Computed values

Task: estimate the HSE12s result for NiWSb2 in P6_3/mmc.
Answer: DOS near EF (about ±0.2 eV) 0.260 states/eV per atom, G_VRH 72.28 GPa, VRH Young's modulus 186.6 GPa, elastic tensor component C11 208.5 GPa, elastic tensor component C12 97.87 GPa and elastic tensor component C13 126.7 GPa

Task: estimate the HSE06 result for Ir7Ni in Fm-3m.
Answer: DOS near EF (about ±0.2 eV) 0.501 states/eV per atom, spin polarization around the Fermi energy -23.06 % and maximum local spin moment 1.301 μB

Q: What does AM05+SOC give for Hf2VS6 in R-3 (at 1 GPa) (remark: doubtful)?
A: The DOS near EF (about ±0.2 eV) is 0.501 states/eV per atom.

Task: estimate the r²SCAN result for CoPtAl2 in P2_1 (under uniaxial strain of -1.5% in the [100] direction).
Answer: DOS near EF (about ±0.2 eV) 0.208 states/eV per atom, spin polarization around the Fermi energy -6.85 % and maximum local spin moment 1.171 μB

Q: What does GFN1-xTB (tight binding) give for NbSi3C4 in Amm2 (at 6 gigapascals)?
A: The DOS near EF (about ±0.2 eV) is 0.743 states/eV per atom.

Q: What does BEEF-vdW give for CuZn7 in Fm-3m?
A: The DOS near EF (about ±0.2 eV) is 0.330 states/eV per atom.

Q: What does mBEEF give for La4GeAsTe2 in P2/m?
A: The DOS near EF (about ±0.2 eV) is 0.349 states/eV per atom.

Q: What does HSE06 give for Mn3Al in P6_3/mmc (lattice parameters set to Mn3Ga values)?
A: The DOS near EF (about ±0.2 eV) is 0.315 states/eV per atom, the spin polarization around the Fermi energy is -47.09 % and the maximum local spin moment is 3.289 μB.

Q: What does BEEF-vdW give for ZrCrPt6 in P4/mmm (lattice parameters set to VCrPt6 values)?
A: The DOS near EF (about ±0.2 eV) is 0.901 states/eV per atom, the spin polarization around the Fermi energy is 54.33 % and the maximum local spin moment is 2.902 μB.

Q: What does r²SCAN give for CsRb3Rh2Sb4 in Amm2 (remark: doubtful)?
A: The DOS near EF (about ±0.2 eV) is 0.423 states/eV per atom.

Q: What does PBEsol give for Pb3SnSe4 in I-42m (on the lattice of Cd3SnSe4)?
A: The DOS near EF (about ±0.2 eV) is 0.427 states/eV per atom.

Task: estimate the LAK result for MgNi2Ga in Fm-3m (lattice parameters set to MgPd2Ga values).
Answer: DOS near EF (about ±0.2 eV) 0.296 states/eV per atom, average Fermi velocity 7.311 10⁵ m/s, spin polarization around the Fermi energy 1.36 % and maximum local spin moment 0.727 μB

Task: estimate the HSE06 result for NbMo5 in P-3m1.
Answer: DOS near EF (about ±0.2 eV) 0.448 states/eV per atom

Task: estimate the LAK result for Ir2CoAl3 in P4/mmm.
Answer: DOS near EF (about ±0.2 eV) 0.176 states/eV per atom, spin polarization around the Fermi energy 31.77 % and maximum local spin moment 0.855 μB

Task: estimate the LDA result for α-Ti in P63/mmc (+6.75% shear strain between [0001] and [11-20]) (remark: doubtful: the average over energy may be far from the value at the Fermi level itself, and can even change the other way).
Answer: DOS near EF (about ±0.2 eV) 1.246 states/eV per atom

Task: estimate the PBEsol result for Cu6InSn in P-6m2.
Answer: DOS near EF (about ±0.2 eV) 0.305 states/eV per atom

Task: estimate the r²SCAN result for Mg4CoPd2Ag in R-3m (remark: not the ground state).
Answer: DOS near EF (about ±0.2 eV) 0.332 states/eV per atom, spin polarization around the Fermi energy 1.25 % and maximum local spin moment 1.741 μB

Task: estimate the HISS result for Hg4PbTe5 in R-3m (lattice parameters set to Cd4PbTe5 values).
Answer: DOS near EF (about ±0.2 eV) 0.328 states/eV per atom

Task: estimate the PBEsol result for BaIrGa2 in R-3m.
Answer: DOS near EF (about ±0.2 eV) 0.706 states/eV per atom, average Fermi velocity 5.205 10⁵ m/s and energy relative to the Cmcm phase 20.26 meV atom⁻¹

Q: What does mBEEF give for AgCu7 in R-3m?
A: The DOS near EF (about ±0.2 eV) is 0.283 states/eV per atom.

Q: What does r²SCAN give for Ba2AgNiSb2 in P-6m2?
A: The DOS near EF (about ±0.2 eV) is 0.537 states/eV per atom, the spin polarization around the Fermi energy is -49.17 %, the G_VRH is 24.21 GPa, the VRH Young's modulus is 62.33 GPa, the elastic tensor component C11 is 88.82 GPa and the elastic tensor component C12 is 43.60 GPa.

Q: What does WC give for Zn2GaAl in Pmma?
A: The DOS near EF (about ±0.2 eV) is 0.298 states/eV per atom.

Q: What does PBEsol give for WMnPd4 in P4/mmm (remark: not the ground state)?
A: The DOS near EF (about ±0.2 eV) is 0.562 states/eV per atom, the spin polarization around the Fermi energy is 3.03 % and the maximum local spin moment is 3.736 μB.

Q: What does PBEsol give for Hf5Ru in P4/mmm (lattice parameters set to Nb5Ru values)?
A: The DOS near EF (about ±0.2 eV) is 1.226 states/eV per atom.